Computed values

Compound & Space group & Case & Method & Remark & Result \\
\hline
Ba2MgAu6Si & R-3m & - & r2SCAN & - & unit cell dimension a 6.794 Å; c 18.36 Å \\
Al11Ga4GeSb16 & C2 & - & r2SCAN & - & unit cell dimension a 8.745 Å; unit-cell edge length b 24.65 Å; c 8.754 Å \\
Cu2InO4 & I41/a & - & r2SCAN & - & unit cell dimension a 5.496 Å; c 9.533 Å \\
Zn2Au5 & C2/c & - & r2SCAN & - & unit cell dimension a 12.87 Å; unit-cell edge length b 4.910 Å; c 7.371 Å; density 15.95 g/cm3; mean nearest-neighbor separation 2.709 Å; interaxial angle β in the conventional cell 94.18 degrees \\
BaAlGeF & P4/nmm & - & r2SCAN & - & unit cell dimension a 4.234 Å; c 9.859 Å; density 4.808 g/cm3; mean nearest-neighbor separation 2.619 Å; smallest interatomic separation 2.607 Å \\
Ti4Ni2O & Fd-3m & S substituting for O, 1 in 4 & r2SCAN & - & unit cell dimension a 11.42 Å; average distance from the dopant site to its 6 nearest neighbors 2.280 Å; volume change per atom 3.748 % \\
SnKF3 & R-3 & - & HSE06 & - & unit cell dimension a 6.755 Å; c 15.57 Å \\
RhCaP & P2_13 & - & r2SCAN & - & unit cell dimension a 6.167 Å \\
Zr6SiSb2 & P31m & - & r2SCAN & - & unit cell dimension a 7.562 Å; c 3.951 Å \\
Ba5Ge2Bi & I4/mcm & - & r2SCAN & - & unit cell dimension a 8.886 Å; c 16.28 Å \\
HgPd5P & P4/mmm & - & r2SCAN & - & unit cell dimension a 3.946 Å; c 7.039 Å \\
Cd7Se6Te & R3m & Cu substituting for Cd (site 5 of 7), 1 in 21 & r2SCAN & - & unit cell dimension a 4.349 Å; c 74.91 Å; average distance from the dopant site to its 4 nearest neighbors 2.449 Å; volume change per atom -1.637 % \\
beta-MoMgO4 & - & phosphorus incorporated on the oxygen sublattice (PO) (site 1 of 5), on 1 of 32 sublattice sites & HSE06 & - & unit cell dimension a 10.48 Å; unit-cell edge length b 9.508 Å; c 7.111 Å; mean nearest-neighbor distance dNN of the dopant site 2.242 Å; volume change per atom 4.954 % \\
Ag3NO3Se & R3c & bromine incorporated on the selenium sublattice (BrSe), on 1 of 4 sublattice sites & r2SCAN & - & unit cell dimension a 8.623 Å; c 10.97 Å; average distance from the dopant site to its 4 nearest neighbors 1.899 Å; volume change per atom -1.441 % \\
InAgTe2 & I-42d & antimony incorporated on the tellurium sublattice (SbTe), on 1 of 16 sublattice sites & r2SCAN & doubtful: the k-mesh, or the interpolation on it, may be too coarse & unit cell dimension a 6.526 Å; c 12.80 Å \\
Al3In3PAs5 & Pm & sulfur incorporated on the arsenic sublattice (SAs) (site 3 of 5), on 1 of 10 sublattice sites & r2SCAN & - & unit cell dimension a 7.161 Å; unit-cell edge length b 4.117 Å; c 10.19 Å; average distance from the dopant site to its 4 nearest neighbors 2.583 Å; volume change per atom -0.220 % \\
Pb3SSe2 & C2/c & - & r2SCAN & - & unit cell dimension a 7.482 Å; unit-cell edge length b 12.97 Å; c 7.484 Å; density 7.872 g/cm3; mean nearest-neighbor separation 3.018 Å; interaxial angle β in the conventional cell 109.5 degrees \\
Zn4Cu5Ag & P4/mmm & - & r2SCAN & - & unit cell dimension a 2.955 Å; c 14.68 Å; density 8.899 g/cm3; mean nearest-neighbor separation 2.532 Å; smallest interatomic separation 2.500 Å \\
SrBaGeO4 & P2_1/m & lanthanum incorporated on the barium sublattice (LaBa), dopant: La, 12.5% & r2SCAN & - & unit cell dimension a 5.834 Å; unit-cell edge length b 5.952 Å; c 7.226 Å; average distance from the dopant site to its 8 nearest neighbors 2.716 Å; volume change per atom -0.381 % \\
LiNbO3-type TiMgO3 & - & cerium incorporated on the titanium sublattice (CeTi), on 1 of 14 sublattice sites & PBEsol & - & unit cell dimension a 5.103 Å; c 13.78 Å; average distance from the dopant site to its 3 nearest neighbors 2.117 Å; volume change per atom 1.944 % \\
Pt7Mn & I4/mmm & - & r2SCAN & - & unit cell dimension a 5.558 Å; c 7.851 Å \\
Pb2MoO5 & C2/m & F substituting for O (site 3 of 4), 1 in 20 & HSE06 & - & unit cell dimension a 14.31 Å; unit-cell edge length b 5.876 Å; c 7.548 Å; mean nearest-neighbor distance dNN of the dopant site 1.970 Å; volume change per atom 1.257 % \\
InGa3Al2P6 & C2 & - & r2SCAN & - & unit cell dimension a 12.38 Å; unit-cell edge length b 5.533 Å; c 7.831 Å \\
K4MgCdSn2 & P-6m2 & Rb substituting for K (next to 4 K, 3 Mg and 4 Sn), 1 in 16 & r2SCAN & - & unit cell dimension a 5.261 Å; c 12.18 Å; average distance from the dopant site to its 11 nearest neighbors 3.779 Å; volume change per atom 0.855 % \\
YK3B2O6 & Pnnm & sulfur incorporated on the oxygen sublattice (SO) (site 2 of 2), on 1 of 24 sublattice sites & r2SCAN & - & unit cell dimension a 6.883 Å; unit-cell edge length b 9.395 Å; c 5.585 Å; mean nearest-neighbor distance dNN of the dopant site 1.849 Å; volume change per atom 2.426 % \\
B48AuSi15 & Cm & - & r2SCAN & - & unit cell dimension a 14.09 Å; unit-cell edge length b 8.397 Å; c 12.33 Å \\
HgPb7Te8 & Pmmm & antimony incorporated on the tellurium sublattice (SbTe) (site 1 of 5), on 1 of 16 sublattice sites & r2SCAN & - & unit cell dimension a 4.564 Å; unit-cell edge length b 6.479 Å; c 18.29 Å; average distance from the dopant site to its 6 nearest neighbors 3.161 Å; volume change per atom -0.829 % \\
thorium aluminum carbide (Th$_2$Al$_2$C$_3$) & No. 58 & Ba substituting for Th, 1 in 8 & r2SCAN & - & unit cell dimension a 5.459 Å; unit-cell edge length b 11.74 Å; c 3.534 Å; average distance from the dopant site to its 6 nearest neighbors 2.866 Å; volume change per atom 2.365 % \\
ordered AlP0.5As0.5 & P1 & - & r2SCAN & - & unit cell dimension a 3.933 Å; unit-cell edge length b 6.813 Å; c 13.51 Å \\
ZnMg5O6 & P4/mmm & gallium incorporated on the zinc sublattice (GaZn), on 1 of 4 sublattice sites & r2SCAN & - & unit cell dimension a 2.991 Å; c 12.71 Å; average distance from the dopant site to its 6 nearest neighbors 2.072 Å; volume change per atom 1.149 % \\
SnIr2U2 & P4/mbm & - & PBEsol & - & unit cell dimension a 7.579 Å; c 3.490 Å; density 16.22 g/cm3; mean nearest-neighbor separation 2.782 Å; mean nearest-neighbour (NN) distance of tin for a coordination number of 14 3.236 Å \\
Ga4Au3Sr2Sb & C222 & - & PBEsol & doubtful: the k-mesh, or the interpolation on it, may be too coarse & unit cell dimension a 6.281 Å; unit-cell edge length b 6.329 Å \\